MoFe4 (Fmmm)
functional: PBEsol
remark: doubtful: it relaxed to a cell whose proportions differ from the given one's by over 8%
net moment: 1.69 μB per atom

Ag2 Au4 Ba1 Sr1 Zn4 (No. 12)
functional: HSE06
volume: 21.9 Å³ per atom

Cu2 Pb1 S4 Zn1 (No. 121)
functional: PBEsol
elastic constant C33: 91.61 GPa
elastic constant C44: 33.99 GPa
Poisson's ratio (Hill average): 0.349
longitudinal speed of sound in a polycrystal: 4.410 km/s
transverse speed of sound in a polycrystal: 2.125 km/s
elastic Debye temperature: 261.3 K

Ga5NAs4 (R3m)
functional: HSE06
density of states within about 0.2 eV of the Fermi level: 0.036 states/eV per atom